Calculated properties

compound; space group; functional; average volume per atom [Å3/atom]
MoOCl4; I4; r²SCAN+D4; 24